[SOGGA] trigonal RhCu2Al3(11-20) surface in P-3m1, d_slab = 4.2 Å (remark: doubtful: it includes the strain energy of another functional's geometry): specific surface energy = 1.67 J m-2
[LAK] tetragonal CsAlTe2(100) surface in I4/mcm, d_slab = 4.5 Å (remark: doubtful: it includes the strain energy of another functional's geometry): specific surface energy = 0.23 J m-2
[SevenNet-0 (machine-learned potential)] tetragonal Sr2Cu2ZnO2S2(100) surface in I4/mmm, d_slab = 6.0 Å: specific surface energy = 0.65 J m-2
[HSE06 hybrid DFT] orthorhombic PtSnSe(100) surface in Pca21, d_slab = 12.5 Å (remark: doubtful: it includes the strain energy of another functional's geometry): specific surface energy = 1.04 J m-2
[DFT (PBEsol)] lacunar spinel V4GaSe8(001) surface in F-43m, d_slab = 5.0 Å: specific surface energy = 0.38 J m-2
[DFT (PBEsol)] YB6 in Pm-3m, (110) surface, 8.6 Å film: specific surface energy = 2.93 J m-2
[WC] cubic CaAlF6(001) surface in Fm-3m, d_slab = 12.1 Å (remark: doubtful: it includes the strain energy of another functional's geometry): specific surface energy = 0.27 J m-2
[PET-OMat-S (machine-learned potential)] orthorhombic Ca2SnS4(100) surface in Pbam, d_slab = 17.6 Å: specific surface energy = 0.78 J m-2